DFT results

| Formula | Space group | Theory | Largest spin moment on one atom [μB] |
|---|---|---|---|
| CsKMnF6 | F-43m | PBE0 | 2.884 |